When gaseous c-Si6H12 (name: cyclohexasilane) is calculated with binary-encounter-Bethe (BEB) theory on G0W0 levels//ωB97X-D3(BJ) (remark: not checked against measurements), the electron-impact ionization rate coefficient (Maxwellian electrons, kT = 2 eV) is 9.8e-16 m³/s, the electron-impact ionization rate coefficient (Maxwellian electrons, kT = 3 eV) is 7.8e-15 m³/s, the electron-impact ionization rate coefficient (Maxwellian electrons, kT = 5 eV) is 4.8e-14 m³/s and the electron-impact ionization rate coefficient (Maxwellian electrons, kT = 10 eV) is 2.3e-13 m³/s. We ran binary-encounter-Bethe (BEB) theory on G0W0 levels//ωB97X-D3(BJ) on gaseous TaMe2 (name: dimethyltantalum) (remark: not checked against measurements) and found that its electron-impact ionization rate coefficient (Maxwellian electrons, kT = 2 eV) is 2e-15 m³/s, its electron-impact ionization rate coefficient (Maxwellian electrons, kT = 3 eV) is 8.9e-15 m³/s, its electron-impact ionization rate coefficient (Maxwellian electrons, kT = 5 eV) is 3.7e-14 m³/s and its electron-impact ionization rate coefficient (Maxwellian electrons, kT = 10 eV) is 1.3e-13 m³/s. When gaseous CF2I2 (name: difluorodiiodomethane) is calculated with binary-encounter-Bethe (BEB) theory on G0W0 levels//ωB97X-D3(BJ) (remark: not checked against measurements), the electron-impact ionization rate coefficient (Maxwellian electrons, kT = 2 eV) is 5.2e-16 m³/s, the electron-impact ionization rate coefficient (Maxwellian electrons, kT = 3 eV) is 4e-15 m³/s, the electron-impact ionization rate coefficient (Maxwellian electrons, kT = 5 eV) is 2.3e-14 m³/s and the electron-impact ionization rate coefficient (Maxwellian electrons, kT = 10 eV) is 1.1e-13 m³/s. We ran binary-encounter-Bethe (BEB) theory on G0W0 levels//ωB97X-D3(BJ) on gaseous CrO2(NH2)2 (name: diamidodioxochromium) (remark: not checked against measurements; a structure keeps a stray imaginary mode) and found that its electron-impact ionization rate coefficient (Maxwellian electrons, kT = 2 eV) is 2.4e-16 m³/s, its electron-impact ionization rate coefficient (Maxwellian electrons, kT = 3 eV) is 2.1e-15 m³/s, its electron-impact ionization rate coefficient (Maxwellian electrons, kT = 5 eV) is 1.4e-14 m³/s and its electron-impact ionization rate coefficient (Maxwellian electrons, kT = 10 eV) is 7.6e-14 m³/s. We ran binary-encounter-Bethe (BEB) theory on G0W0 levels//ωB97X-D3(BJ) on gaseous ZnCl(hmds) (name: (bis(trimethylsilyl)amido)chlorozinc) (remark: not checked against measurements) and found that its electron-impact ionization rate coefficient (Maxwellian electrons, kT = 2 eV) is 7e-16 m³/s, its electron-impact ionization rate coefficient (Maxwellian electrons, kT = 3 eV) is 6.2e-15 m³/s, its electron-impact ionization rate coefficient (Maxwellian electrons, kT = 5 eV) is 4.3e-14 m³/s and its electron-impact ionization rate coefficient (Maxwellian electrons, kT = 10 eV) is 2.3e-13 m³/s. When gaseous NbCl (name: niobium monochloride) is calculated with binary-encounter-Bethe (BEB) theory on G0W0 levels//ωB97X-D3(BJ) (remark: not checked against measurements), the electron-impact ionization rate coefficient (Maxwellian electrons, kT = 2 eV) is 1.3e-15 m³/s, the electron-impact ionization rate coefficient (Maxwellian electrons, kT = 3 eV) is 6.5e-15 m³/s, the electron-impact ionization rate coefficient (Maxwellian electrons, kT = 5 eV) is 2.9e-14 m³/s and the electron-impact ionization rate coefficient (Maxwellian electrons, kT = 10 eV) is 1.1e-13 m³/s. When gaseous C2F5I (name: pentafluoroiodoethane) is calculated with binary-encounter-Bethe (BEB) theory on G0W0 levels//ωB97X-D3(BJ) (remark: not checked against measurements), the electron-impact ionization rate coefficient (Maxwellian electrons, kT = 2 eV) is 2.1e-16 m³/s, the electron-impact ionization rate coefficient (Maxwellian electrons, kT = 3 eV) is 1.9e-15 m³/s, the electron-impact ionization rate coefficient (Maxwellian electrons, kT = 5 eV) is 1.3e-14 m³/s and the electron-impact ionization rate coefficient (Maxwellian electrons, kT = 10 eV) is 7.4e-14 m³/s. We ran binary-encounter-Bethe (BEB) theory on Hartree-Fock orbitals with an ωB97M-V threshold on gaseous Al(OH)(Me-amd)2 (name: bis(N,N'-dimethylacetamidinato)(hydroxo)aluminium) (remark: not checked against measurements) and found that its electron-impact ionization rate coefficient (Maxwellian electrons, kT = 2 eV) is 1.3e-15 m³/s, its electron-impact ionization rate coefficient (Maxwellian electrons, kT = 3 eV) is 7.8e-15 m³/s, its electron-impact ionization rate coefficient (Maxwellian electrons, kT = 5 eV) is 4.3e-14 m³/s and its electron-impact ionization rate coefficient (Maxwellian electrons, kT = 10 eV) is 2.2e-13 m³/s.